Crystal; Space group; Theory; Remark; E − E(I4/mcm) [meV per atom]
fluorite-type CuAl₂; -; DFT-r2SCAN; doubtful: it includes the strain energy of another functional's geometry; -49.89
YAH (AlYO₃); -; AM05; doubtful: it includes the strain energy of another functional's geometry; 59.20
rhombohedral perovskite AlLaO₃; -; PET-OMat-S (machine-learned potential); -; -0.43
TlSe; Fm3̄m, #225; MS2; doubtful: it includes the strain energy of another functional's geometry; 26.76
InSe; P6₃/mmc, #194; PET-MAD-S 1.6 (machine-learned potential); -; 77.82
AlTlF₄; P4/mmm, #123; DFT (LDA); -; 8.48
cubic SrHfO3; Pm-3m; DFT-r2SCAN; -; 26.20
TlAlH4; C2/c; WC; doubtful: it includes the strain energy of another functional's geometry; -21.50
SrTaNO2; Pmm2; MACE-MPA-0 (machine-learned potential); doubtful; 16.57
cubic SnSrO₃; -; rigid-ion Morse (force field); -; 3.72
CsPbBr3; Amm2; DFT (LDA); doubtful; 2.75
orthorhombic ScLaO₃; Pnma, #62; PW91; -; -46.73